Computed values

Zr₂Bi₂P (space group P3̄m1) by PBE => formation enthalpy -0.75 eV atom⁻¹
Pt₂CuGa (space group P4/mmm) by r²SCAN => formation enthalpy -0.52 eV atom⁻¹
UCoSn (space group P6̄2m) by r²SCAN => formation enthalpy -0.21 eV atom⁻¹
RbTaO3 (space group Pm-3m) by r²SCAN => formation enthalpy -2.83 eV atom⁻¹
CdSn₂Te₄ (space group R3̄m) by r2SCAN+rVV10 => formation enthalpy -0.30 eV atom⁻¹
TiPt₃ (space group I4/mmm) by PBE => formation enthalpy -0.85 eV atom⁻¹
UTaO5F (space group P21/m) by r2SCAN+rVV10 => formation enthalpy -3.16 eV atom⁻¹
ThNb6Sn6 (space group P6/mmm) by r²SCAN => formation enthalpy -0.35 eV atom⁻¹
titanium monochloride (space group R3̄m) by r2SCAN+rVV10 => formation enthalpy -1.46 eV atom⁻¹
SbOF₃ (space group Cmc2₁) by HSE06+D3 => formation enthalpy -2.00 eV atom⁻¹
Li₃AgRe₄O₈F₁₆ (space group Pmm2) by r2SCAN+rVV10 => formation enthalpy -2.31 eV atom⁻¹
magnesium thioaluminate (space group C222₁) by PBEsol => formation enthalpy -1.15 eV atom⁻¹